Simulation summary

- Al$_4$In$_3$P$_6$As [R3m]: SCAN (remark: doubtful: it includes the strain energy of another functional's geometry) heat of formation -0.53 eV per atom